DFT results

1. Ca2TeAt2 [P-3m1]: r2SCAN+rVV10 nearest neighbours (Ca–Te) 3.18 Å, nearest neighbours (Ca–At) 3.22 Å
2. C8N2F4 [P212121]: r2SCAN+rVV10 nearest neighbours (C–N) 1.16 Å, nearest neighbours (C–F) 1.32 Å, nearest neighbours (C–C) 1.38 Å
3. Ag3MoBr2Cl6 [C2/m]: r2SCAN+U+rVV10 nearest neighbours (Mo–Cl) 2.43 Å, nearest neighbours (Ag–Br) 2.60 Å, nearest neighbours (Ag–Cl) 2.71 Å
4. Y8NiSe4S3 [R-3m]: DFT-r2SCAN nearest neighbours (Y–Ni) 2.66 Å, nearest neighbours (Y–S) 2.77 Å, nearest neighbours (Y–Se) 2.89 Å
5. HgIn4Se3 [Pmn21]: r2SCAN+rVV10 nearest neighbours (Hg–In) 2.67 Å, nearest neighbours (In–Se) 2.70 Å
6. Ba2Au4In3Sn [P-4m2]: DFT-r2SCAN nearest neighbours (Au–In) 2.76 Å, nearest neighbours (Au–Sn) 2.83 Å, nearest neighbours (Ba–Au) 3.64 Å
7. KNpGeO5 [C2/c]: r2SCAN+U nearest neighbours (Ge–O) 1.76 Å, nearest neighbours (Np–O) 2.07 Å, nearest neighbours (K–O) 2.60 Å
8. MnFeZn2 [I4/mmm]: DFT-r2SCAN nearest neighbours (Mn–Fe) 2.64 Å, nearest neighbours (Zn–Zn) 2.64 Å
9. Nb2Cr3Mn [R-3m]: DFT-r2SCAN nearest neighbours (Cr–Cr) 2.43 Å, nearest neighbours (Cr–Mn) 2.50 Å, nearest neighbours (Nb–Mn) 2.85 Å
10. Sr5Ga9 [Cmcm]: DFT-r2SCAN nearest neighbours (Ga–Ga) 2.70 Å, nearest neighbours (Sr–Ga) 3.17 Å
11. Gd4VO4Se4 [C2/m]: DFT-r2SCAN nearest neighbours (V–O) 1.83 Å, nearest neighbours (Gd–O) 2.25 Å, nearest neighbours (V–Se) 2.62 Å, nearest neighbours (Gd–Se) 3.00 Å
12. Rb3LiTc2O8 [P-3m1]: DFT-r2SCAN nearest neighbours (Tc–O) 1.74 Å, nearest neighbours (Li–O) 2.30 Å, nearest neighbours (Rb–O) 2.73 Å
13. NaMnVSe3 [P21/m]: DFT-r2SCAN nearest neighbours (Mn–Se) 2.42 Å, nearest neighbours (V–Se) 2.43 Å, nearest neighbours (Na–Se) 3.05 Å
14. Sc2Ta [C2/m]: DFT-r2SCAN nearest neighbours (Ta–Ta) 2.70 Å, nearest neighbours (Sc–Ta) 2.96 Å, nearest neighbours (Sc–Sc) 3.07 Å
15. Cs3Mn2Cl2F5 [I4/mmm]: r2SCAN+U nearest neighbours (Mn–F) 2.09 Å, nearest neighbours (Mn–Cl) 2.51 Å, nearest neighbours (Cs–F) 3.08 Å
16. MgRh4ZnAl2 [P4/mmm]: DFT-r2SCAN nearest neighbours (Rh–Al) 2.58 Å, nearest neighbours (Rh–Zn) 2.58 Å, nearest neighbours (Mg–Rh) 2.61 Å
17. C10H14Cl2N4O7P2 [C2/c]: r2SCAN+rVV10 nearest neighbours (C–Cl) 1.72 Å
18. LaHoPdSe3 [P21/m]: DFT-r2SCAN nearest neighbours (Pd–Se) 2.55 Å, nearest neighbours (Ho–Se) 2.79 Å, nearest neighbours (La–Se) 3.00 Å
19. BiMnAlO5 [Pbam]: r2SCAN+U nearest neighbours (Al–O) 1.82 Å, nearest neighbours (Mn–O) 1.90 Å, nearest neighbours (Bi–O) 2.39 Å
20. SmCuSn [P63/mmc]: DFT-r2SCAN nearest neighbours (Cu–Sn) 2.60 Å, nearest neighbours (Sm–Cu) 3.25 Å
21. ZnIn2Po4 [I-4]: r2SCAN+rVV10 nearest neighbours (Zn–Po) 2.74 Å, nearest neighbours (In–Po) 2.90 Å
22. PuSbOSe2 [P4/nmm]: r2SCAN+rVV10 nearest neighbours (Pu–O) 2.34 Å, nearest neighbours (Sb–Se) 2.60 Å
23. ScPt5P [P4/mmm]: DFT-r2SCAN nearest neighbours (Pt–P) 2.45 Å, nearest neighbours (Sc–Pt) 2.80 Å
24. TmInSnCl6 [P312]: r2SCAN+rVV10 nearest neighbours (Tm–Cl) 2.60 Å, nearest neighbours (Sn–Cl) 2.83 Å, nearest neighbours (In–Cl) 3.14 Å
25. Hf2Ti3Ir [P63/mmc]: DFT-r2SCAN nearest neighbours (Ti–Ir) 2.61 Å, nearest neighbours (Hf–Ti) 3.02 Å
26. PrZn2PN4 [I-42m]: DFT-r2SCAN nearest neighbours (P–N) 1.66 Å, nearest neighbours (Zn–N) 2.06 Å, nearest neighbours (Pr–N) 2.51 Å
27. ordered Mg0.8Zn0.2Pd3 [P4/mmm]: DFT-r2SCAN nearest neighbours (Pd–Pd) 2.72 Å, nearest neighbours (Pd–Zn) 2.72 Å, nearest neighbours (Mg–Pd) 2.77 Å
28. Ca2Mg3Pd [R-3m]: DFT-r2SCAN nearest neighbours (Mg–Pd) 2.94 Å, nearest neighbours (Ca–Mg) 3.40 Å
29. Fe3Pt [Cmcm]: DFT-r2SCAN nearest neighbours (Fe–Fe) 2.51 Å, nearest neighbours (Fe–Pt) 2.51 Å
30. AgIF6 [Fm-3m]: DFT-r2SCAN nearest neighbours (I–F) 2.00 Å, nearest neighbours (Ag–F) 2.40 Å
31. SrAgAuGa2 [Imm2]: DFT-r2SCAN nearest neighbours (Au–Ga) 2.54 Å, nearest neighbours (Ag–Ga) 2.57 Å, nearest neighbours (Ga–Ga) 2.63 Å, nearest neighbours (Sr–Au) 3.38 Å
32. Cs3Rb2BaBr6 [C2/m]: r2SCAN+rVV10 nearest neighbours (Ba–Br) 3.26 Å, nearest neighbours (Rb–Br) 3.40 Å, nearest neighbours (Cs–Br) 3.56 Å